DFT results

- amorphous Si3N4 with 4.3 F and 4.3 NH per nm², surface N atom (bonded to 2 H and 2 Si; donating an H bond to Br; 0.8 Å below the adsorbate-free surface's top heavy atom) beside reacted HBr (split into Br (with no bond to the surface) and H (on N)), coverage 0.86 per nm²: HSE06 ΔSCF on r²SCAN+rVV10 geometries (remark: its lab check passed, but had no case like this; one small patch, and a learned potential made the glass; the surface is metastable, as it has a lower form; other products may be lower) N 1s core-level binding energy (CLBE, from the surface's pre-adsorption vacuum level, aligned to one measured peak) 404.63 eV, N 1s core-level shift with respect to the substrate line 1.72 eV
- bare TiN(100), surface N atom (bonded to 5 Ti, and to Si of the adsorbate; level with the adsorbate-free surface's top heavy atom) beside intact adsorbed SiH3(NMe2), coverage 0.86 per nm²: PBEsol ΔSCF on r²SCAN+rVV10 geometries (remark: its lab check passed, but had no case like this) N 1s core-level binding energy (CLBE, Fermi-level reference, aligned to one measured peak) 397.60 eV, N 1s core-level shift with respect to the substrate line 0.17 eV